{"compound": "wurtzite aluminium nitride", "system": "scandium replacing aluminum adjacent to a vacancy on the aluminum sublattice, charge -2, spin 1/2, about C1 symmetry, nucleus: Al with 4 N at 1.87 to 1.90 Å, 1.87 Å from the atom with the most spin, the lower in isotropic coupling's size of 2 such", "method": "DD-PBE0 on HSE06 geometries", "²⁷Al nuclear quadrupole coupling constant (NQCC) [MHz]": 4.00, "spin density integrated over the atom's Voronoi cell [electrons]": 0.000}
{"compound": "alpha-Al2O3", "space_group": "R-3c", "system": "C on Al's site next to Ge on Al's site, charge +1, spin 1/2, about C3 symmetry, nucleus: Al with 6 O at 1.82 to 2.16 Å, 2.99 Å from the atom with the most spin, mean of 3 alike", "method": "PBEsol on HSE06 geometries", "²⁷Al nuclear quadrupole coupling constant (NQCC) [MHz]": 4.85, "spin density integrated over the atom's Voronoi cell [electrons]": 0.004}